Computed values

According to optB88-vdW, lead titanium hafnium oxide (Pb2TiHfO6) (space group Pmm2, orthorhombic) (-1% biaxial strain in the (001) plane) has a theoretical direct band gap of 2.518 eV.
According to HSE06@PBE, beryllium palladium fluoride (BePdF6) (space group R-3, rhombohedral) (-3.6% biaxial strain in the (0001) plane, other dimensions held) has a theoretical direct band gap of 3.808 eV.